Calculated properties

- cubic antiperovskite Mg3NSb, +1.6% biaxial strain in (001), no Poisson relaxation: SevenNet-0 (machine-learned potential) energy relative to the unstrained cell 4.581 meV/atom, mean in-plane stress, positive in tension 2.637 GPa
- ordered Mg0.25Cd0.75S (P-43m, cubic), -0.8% equibiaxial strain in (001): PET-OMat-S (machine-learned potential) energy relative to the unstrained cell 0.541 meV/atom, mean in-plane stress, positive in tension -0.424 GPa
- GaAlN2 (R-3m), +2.25% uniaxial strain along [0001]: MACE-MPA-0 (machine-learned potential) energy relative to the unstrained cell 6.893 meV/atom, uniaxial stress, positive in tension 10.89 GPa
- Ge2As2Te5 (P-3m1), -1.6% biaxial strain in the (10-10) plane: rVV10 energy relative to the unstrained cell 3.759 meV/atom, mean in-plane stress, positive in tension -1.337 GPa